Simulation summary

rhombohedral Pt2Co3Cu3 (#166), superlattice, 2/2 stacking
functional: r²SCAN
calculated band gap: 0.00 eV

rhombohedral TaRhCuPt3 (#160)
functional: r²SCAN
density of states within about 0.4 eV of the Fermi level: 0.725 states/eV per atom